Calculated properties

When tetragonal LiCuTe (lithium copper telluride) (P4/nmm) is calculated with r2SCAN+rVV10, the enthalpy of formation is -0.51 eV/atom.

When La2CuSiN4 (P-1) (no spin) is calculated with DFT-r2SCAN, the enthalpy of formation is -1.14 eV/atom.

We ran DFT-r2SCAN on PrZn3WN5 (Ima2) and found that its enthalpy of formation is -0.63 eV/atom.

When trigonal PtTiTe4 (platinum titanium telluride) (P-3m1) is calculated with DFT-r2SCAN, the enthalpy of formation is -0.62 eV/atom.

We ran DFT-r2SCAN on Au5BO4 (P-1) and found that its enthalpy of formation is -0.63 eV/atom.

We ran DFT-r2SCAN on monoclinic Ca3ZrO5 (calcium zirconium oxide) (Pm) and found that its enthalpy of formation is -3.40 eV/atom.

When monoclinic Na11BiSn4O16 (sodium bismuth tin oxide) (P2) is calculated with r2SCAN+rVV10, the enthalpy of formation is -1.85 eV/atom.

We ran r2SCAN+rVV10 on zinc blende boron phosphide and found that its enthalpy of formation is -0.49 eV/atom. Experimentally, BP (F-43m) has a formation enthalpy of -27.6 kcal/mol, or -0.598 eV/atom (cubic, 298 K).

We ran DFT-r2SCAN on monoclinic InZr2SiN5 (C2/c) and found that its enthalpy of formation is -1.17 eV/atom.

We ran DFT-r2SCAN on KBaNbMoO6 (P-43m) and found that its enthalpy of formation is -2.72 eV/atom.

We ran r2SCAN+rVV10 on trigonal GaTiSbO6 (P321) and found that its enthalpy of formation is -2.35 eV/atom.

When tetragonal Fe2Ga2Ge3 (iron gallium germanide) (I4/mmm) is calculated with DFT-r2SCAN, the enthalpy of formation is 0.26 eV/atom.

When monoclinic Sc2MoO5 (scandium molybdenum oxide) (C2/m) is calculated with DFT-HSE06, the enthalpy of formation is -3.02 eV/atom.

We ran r2SCAN+rVV10 on tetragonal PdIn2SiSe6 (I4_1/amd) and found that its enthalpy of formation is -0.43 eV/atom.

When orthorhombic intermetallic BaMg2Sn (Cmcm) is calculated with DFT-r2SCAN, the enthalpy of formation is -0.44 eV/atom.

We ran DFT-PBEsol on MgZrFe4 (F-43m) and found that its enthalpy of formation is -0.15 eV/atom.

We ran DFT-r2SCAN on tetragonal ThTi6N2 (thorium titanium nitride) (I4/mmm) and found that its enthalpy of formation is -0.82 eV/atom.

When orthorhombic intermetallic TaNb7Mn16Sn8 (Pmm2) is calculated with DFT-r2SCAN, the enthalpy of formation is -0.12 eV/atom.

When trigonal TiInC (titanium indium carbide) (P3m1) is calculated with DFT-r2SCAN, the enthalpy of formation is -0.27 eV/atom.

We ran DFT-r2SCAN on tetragonal intermetallic NiPd2Hg (P4/mmm) and found that its enthalpy of formation is -0.07 eV/atom.

When rhombohedral NiIn2GeO6 (R3) is calculated with r2SCAN+U, the enthalpy of formation is -1.75 eV/atom.

When Bi2WO5(O2) (Pca21) is calculated with r2SCAN+rVV10, the enthalpy of formation is -1.61 eV/atom.

We ran r2SCAN+rVV10 on monoclinic Sc2S5 (scandium sulfide) (Cc) and found that its enthalpy of formation is -1.38 eV/atom.

When monoclinic Ca3Ti2VN6 (calcium titanium vanadium nitride) (P2_1/m) is calculated with DFT-r2SCAN, the enthalpy of formation is -1.53 eV/atom.